First-principles data

PBEsol+DMFT run on intermetallic Mn5Pt in Pmmm finished: calculated VBM–CBM gap = 0.00 eV
MACE-MPA-0 (machine-learned potential) run on CsSnI2Br perovskite in P4/mmm finished: enthalpy of formation = -1.20 eV/atom
PBEsol run on FeCo4Ni2 in R3m, -1.5% biaxial strain in the (0001) plane finished: mean atomic volume = 10.2 Å³/atom
MACE-MPA-0 (machine-learned potential) run on intermetallic TiNbMo14 in Cmmm finished: mean atomic volume = 15.9 Å³/atom